When a vacancy of Ga in InGaZnO4 (P2/m) (with its cations ordered, net spin 1 μB at charge 0 and 0 μB at charge -1) is calculated with HISS (remark: one charge is never the lowest (negative U); the same atoms are lower as another defect; from an extrapolated curve; such barriers missed their lab check, and real ones can be far lower), the E_b,p (classical, CC diagram, q = -1 before capture) is 0.14 eV.

We ran HISS on a silicon vacancy defect (Vac_Si) in 3C-SiC (#216) (net spin 0 μB at charge 0 and 1 μB at charge -1, in a metastable form at charge -1) (remark: the spin is unsure; may be a broken-symmetry spin state; such barriers missed their lab check, and real ones can be far lower) and found that its classical barrier for electron capture at charge state 0 (configuration-coordinate diagram) is 0.21 eV, its non-radiative electron-capture barrier by Marcus theory, starting from charge state 0 is 0.06 eV, its E_b,p (classical, CC diagram, q = -1 before capture) is 1.86 eV and its non-radiative hole-capture barrier by Marcus theory, starting from charge state -1 is 2.06 eV.

When C on O's site in beta-Ga2O3 (C2/m) (on the O site with 3 Ga neighbours at a mean 1.87 Å, net spin 0 μB at charge 0 and 1 μB at charge -1) is calculated with HSE (remark: one vibration describes it poorly; such barriers missed their lab check, and real ones can be far lower), the classical barrier for electron capture at charge state 0 (configuration-coordinate diagram) is 0.59 eV.

We ran HISS on oxygen-site phosphorus (P_O) in α-quartz SiO₂ (net spin 1 μB at charge +2 and 2 μB at charge +1, in a metastable form at charge +1) (remark: it has rearranged away from the named sites; the carrier changes its orbital on the way; one vibration describes it poorly; such barriers missed their lab check, and real ones can be far lower) and found that its classical barrier for electron capture at charge state +2 (configuration-coordinate diagram) is 1.60 eV, its non-radiative electron-capture barrier by Marcus theory, starting from charge state +2 is 1.01 eV and its non-radiative hole-capture barrier by Marcus theory, starting from charge state +1 is 0.00 eV.

When oxygen-site nitrogen (N_O) in wurtzite ZnO (#186) (net spin 2 μB at charge +3 and 1 μB at charge +2) is calculated with HISS (remark: one charge is never the lowest (negative U); from an extrapolated curve; such barriers missed their lab check, and real ones can be far lower), the classical barrier for electron capture at charge state +3 (configuration-coordinate diagram) is 0.07 eV.

We ran r²SCAN on oxygen-site carbon (C_O) in baddeleyite-type HfO₂ (on the O site with 4 Hf neighbours at a mean 2.20 Å, net spin 1 μB at charge +1 and 0 μB at charge 0, in a metastable form at charge +1) (remark: one charge is never the lowest (negative U); the spin is unsure; the host also self-traps holes; such barriers missed their lab check, and real ones can be far lower) and found that its E_b,p (classical, CC diagram, q = 0 before capture) is 0.22 eV and its non-radiative hole-capture barrier by Marcus theory, starting from charge state 0 is 0.20 eV.

We ran r²SCAN on a vacancy of Ge next to interstitial F in diamond-cubic Ge (Fd-3m) (net spin 2 μB at charge -1 and 1 μB at charge -2) (remark: the spin is unsure; a lower electronic state was found; the carrier changes its orbital on the way; from an extrapolated curve; such barriers missed their lab check, and real ones can be far lower) and found that its classical barrier for electron capture at charge state -1 (configuration-coordinate diagram) is 0.00 eV.

We ran HISS on silicon-site germanium adjacent to a nitrogen vacancy defect (Ge_Si–Vac_N) in β-Si₃N₄ (on the N site with 3 Si neighbours at a mean 1.74 Å, net spin 1 μB at charge -2 and 0 μB at charge -3, in a metastable form at charge -2) (remark: it has rearranged away from the named sites; the carrier changes its orbital on the way; such barriers missed their lab check, and real ones can be far lower) and found that its classical barrier for electron capture at charge state -2 (configuration-coordinate diagram) is 0.17 eV and its non-radiative electron-capture barrier by Marcus theory, starting from charge state -2 is 0.17 eV.

We ran DD-r2SCAN on Rh on Al's site in α-Al2O3 (R-3c) (net spin 1 μB at charge +1 and 0 μB at charge 0) (remark: such barriers missed their lab check, and real ones can be far lower) and found that its E_b,p (classical, CC diagram, q = 0 before capture) is 0.55 eV and its non-radiative hole-capture barrier by Marcus theory, starting from charge state 0 is 0.51 eV.

We ran r²SCAN on zirconium-site silicon (Si_Zr) in baddeleyite (ZrO₂) (net spin 1 μB at charge -1 and 0 μB at charge -2) (remark: a lower electronic state was found; one charge would lose its carrier to a band; such barriers missed their lab check, and real ones can be far lower) and found that its classical barrier for electron capture at charge state -1 (configuration-coordinate diagram) is 0.23 eV and its non-radiative electron-capture barrier by Marcus theory, starting from charge state -1 is 0.22 eV.

We ran DD-r2SCAN on gallium-site calcium adjacent to a nitrogen vacancy defect (Ca_Ga–Vac_N) in α-GaN (net spin 0 μB at charge +2 and 1 μB at charge +1) (remark: from an extrapolated curve; such barriers missed their lab check, and real ones can be far lower) and found that its classical barrier for electron capture at charge state +2 (configuration-coordinate diagram) is 0.85 eV.

We ran r²SCAN on Au on Si's site next to Sb on Si's site in diamond cubic Si (Fd-3m) (net spin 1 μB at charge +1 and 2 μB at charge 0) (remark: the spin is unsure; the carrier changes its orbital on the way; from an extrapolated curve; such barriers missed their lab check, and real ones can be far lower) and found that its classical barrier for electron capture at charge state +1 (configuration-coordinate diagram) is 0.84 eV and its E_b,p (classical, CC diagram, q = 0 before capture) is 0.05 eV.

We ran DD-r2SCAN on an indium vacancy defect (Vac_In) in bixbyite In₂O₃ (on the In site with 6 O neighbours at a mean 2.19 Å, net spin 2 μB at charge +1 and 1 μB at charge 0) (remark: the same atoms are lower as another defect; the host also self-traps holes; from an extrapolated curve; such barriers missed their lab check, and real ones can be far lower) and found that its E_b,p (classical, CC diagram, q = 0 before capture) is 0.05 eV.

We ran HSE on a fluorine interstitial defect (Fᵢ) in zinc-blende Si₀.₅Ge₀.₅ (an ordered alloy, net spin 0 μB at charge +1 and 1 μB at charge 0) (remark: the same atoms are lower as another defect; one charge is never the lowest (negative U); from an extrapolated curve; such barriers missed their lab check, and real ones can be far lower) and found that its classical barrier for electron capture at charge state +1 (configuration-coordinate diagram) is 0.00 eV, its non-radiative electron-capture barrier by Marcus theory, starting from charge state +1 is 0.00 eV and its non-radiative hole-capture barrier by Marcus theory, starting from charge state 0 is 0.31 eV.